Computed values

Calculations on a surface Al atom (bonded to 2 F and 2 O, and to C of the adsorbate; 1.0 Å below the adsorbate-free surface's top heavy atom) beside intact adsorbed InMe3 on amorphous Al₂O₃ with a surface fluorine density of 7.2 nm⁻² (coverage 0.90 per nm²) with r2SCAN ΔSCF on r2SCAN+rVV10 geometries (remark: its lab check passed, but had no case like this; one small patch, and a learned potential made the glass; the surface is metastable, as it has a lower form; at best metastable, as a reacted form is lower; a bond of the surface opens) yield an E_B(Al 2p3/2) − E_B(substrate Al 2p3/2) of -0.15 eV, an initial-state component of the Al 2p3/2 binding energy shift with respect to the substrate line of -0.28 eV and a final-state (screening) contribution to the Al 2p3/2 binding energy shift from the substrate line of 0.13 eV.